compound	case	functional	remark	eigenvalue of A(²⁹Si) closest to zero [MHz]	²⁹Si principal hyperfine coupling constant (intermediate in magnitude) [MHz]	²⁹Si A-tensor eigenvalue of greatest magnitude [MHz]
4H-silicon carbide	Pt dopant on a Si site (Pt_Si), 4H polytype, charge 0, spin 1, on the hexagonal site of Si, about Cs symmetry, nucleus: Si with 4 C at 1.85 to 1.89 Å, 3.13 Å from the atom with the most spin, mean of 2 alike	HSE06	the ground state is unsure; the isotropic part lacks core polarization	-8.03	-8.29	-10.3
silicon	Au substitutional paired with a Ga substitutional (Au_Si–Ga_Si), charge 0, spin 1, about C3v symmetry, nucleus: Si with 4 Si at 2.35 to 2.36 Å, 5.94 Å from the atom with the most spin, mean of 6 alike	HSE06	the ground state is unsure; the isotropic part lacks core polarization	-7.02	-7.27	-13.8